According to r²SCAN+rVV10, Ba$_{2}$NiGa [R3m] has a states at the Fermi level of 0.86 per eV per atom.
According to DFT-r2SCAN, Zn$_{2}$Si$_{2}$SbAs$_{3}$ [C2] has an elastic constant (C44) of 55.4 GPa, an elastic constant (C55) of 39.7 GPa, an elastic constant (C66) of 57.6 GPa, an elastic constant (C15) of -14.6 GPa, an elastic constant (C25) of 2.2 GPa and an elastic constant (C35) of 12.2 GPa.